Calculated properties

formula; case; theory; remark; out-of-plane IR intensity per cell [km/mol]
α-cristobalite SiO2(101) with 4.9 single silanols per nm²; "band of the bend of OH bonded to Si (the 2nd highest in wavenumber of 3 such; one mode per cell) at the reacting site after the step O-H* + Si(nPr)(OMe)3 → O-Si(nPr)(OMe)2* + MeOH, 1.6 nm² cell"; r2SCAN+rVV10; "not checked against measurements; the product may have lower forms"; 5.4